First-principles data

crystal & functional & remark & result \\
\hline
Pr(0001) with a Nb(110) overlayer & r2SCAN+rVV10 & - & work of separation 2.68 J/m²; shortest distance across 2.99 Å; contact potential 1.37 eV \\
NbAu$_{2}$(11$\bar{2}$0) with a HfMo$_{2}$(100) overlayer, fit 2 & r2SCAN+rVV10 & - & work of separation 4.45 J/m²; shortest distance across 2.65 Å; contact potential -1.36 eV \\
F-43m ZnS(110) on P-43m Cu3VS4(110) & r2SCAN+rVV10 & - & work of separation 0.844 J/m²; shortest distance across 2.18 Å; interface dipole 0.394 eV \\
Au(111) with a LuRh$_{2}$(111) overlayer & r2SCAN+rVV10 & - & work of separation 3.33 J/m²; shortest distance across 2.77 Å; contact potential -1.55 eV \\
hexagonal MoTe$_{2}$(0001) with a SnS(100) overlayer & r2SCAN+rVV10 & - & work of separation 0.391 J/m²; shortest distance across 3.58 Å; interface dipole -0.0521 eV \\
Na$_{2}$O(110) with a Si$_{3}$Ge(112) [diamond structure (110)] overlayer & r2SCAN+rVV10 & - & work of separation 2.04 J/m²; shortest distance across 1.73 Å; interface dipole 3.82 eV \\
LaRh(001) with a LaCu$_{2}$(0001) overlayer, fit 4 & r2SCAN+rVV10 & - & work of separation 2.62 J/m²; shortest distance across 2.42 Å; contact potential 1.24 eV \\
LaSb(100) with a TiSi$_{2}$(010) [Cmcm] overlayer & r2SCAN+rVV10 & - & work of separation 1.65 J/m²; shortest distance across 2.64 Å; contact potential -0.154 eV \\
Ca$_{4}$Sb$_{2}$O(001) with a SnO$_{2}$(110) overlayer & r2SCAN+rVV10 & - & work of separation 1.18 J/m²; shortest distance across 2.22 Å; interface dipole 1.45 eV \\
KCl(100) with a La$_{2}$O$_{2}$S(01$\bar{1}$1) overlayer & r2SCAN+rVV10 & - & work of separation 0.280 J/m²; shortest distance across 2.81 Å; interface dipole 0.608 eV \\
Ta(111) with a NdHg(111) overlayer, fit 2 & r2SCAN+rVV10 & - & work of separation 2.92 J/m²; shortest distance across 2.92 Å; contact potential -1.28 eV \\
Fm-3m Pt(110) on P6/mmm ScB2(10-11), fit 3 & r2SCAN+rVV10 & - & work of separation 4.49 J/m²; shortest distance across 2.13 Å; contact potential 1.68 eV \\
GdScO$_{3}$(001) with an Ag(110) overlayer & r2SCAN+rVV10 & this method failed a lab check: work of separation & work of separation 1.05 J/m² \\
Sb$_{2}$S$_{3}$(101) with a PaOBr$_{3}$(10$\bar{1}$) overlayer & r2SCAN+rVV10 & - & work of separation 0.161 J/m²; shortest distance across 3.29 Å; interface dipole -0.451 eV \\
ThP(100) with a Ta$_{2}$N(11$\bar{2}$$\bar{1}$) overlayer & r2SCAN+rVV10 & - & work of separation 2.30 J/m²; shortest distance across 2.54 Å; contact potential 1.48 eV \\
LaPb$_{3}$(110) with a PtSn(10$\bar{1}$0) overlayer & r2SCAN+rVV10 & - & work of separation 1.57 J/m²; shortest distance across 2.78 Å; contact potential 0.572 eV \\
P4/nmm NdSF(001) on F-43m GaAs(110), fit 2 & r2SCAN+rVV10 & - & work of separation 0.645 J/m²; shortest distance across 2.52 Å; interface dipole -0.245 eV \\
triclinic HfZrO$_{4}$(110) [baddeleyite (110)] with a Te(10$\bar{1}$0) overlayer & r2SCAN+rVV10 & - & work of separation 0.447 J/m²; shortest distance across 2.70 Å; interface dipole 0.123 eV \\
YInO$_{3}$(10$\bar{1}$0) with an Al(100) overlayer & r2SCAN+rVV10 & this method failed a lab check: work of separation & work of separation 1.68 J/m² \\
P21/m HfTe3(001) on Fm-3m Cu(100), fit 3 & r2SCAN+rVV10 & - & work of separation 1.13 J/m²; shortest distance across 2.59 Å; contact potential 0.0572 eV \\
YAlO$_{3}$(001) with a TiSi$_{2}$(021) [Cmcm] overlayer & r2SCAN+rVV10 & this method failed a lab check: work of separation & work of separation 1.36 J/m² \\
Cu(100) with a NbIr$_{3}$(100) overlayer, fit 2 & r2SCAN+rVV10 & - & work of separation 4.06 J/m²; shortest distance across 2.42 Å; contact potential 0.487 eV \\
P63/mmc Ti(0001) on Pm-3n V3Sb(100), fit 3 & r2SCAN+rVV10 & - & work of separation 4.40 J/m²; shortest distance across 2.13 Å; contact potential 1.41 eV \\
Pnnm InS(100) on Pm-3m SrTiO3(110) & r2SCAN+rVV10 & - & work of separation 0.773 J/m²; shortest distance across 2.10 Å; interface dipole 0.989 eV \\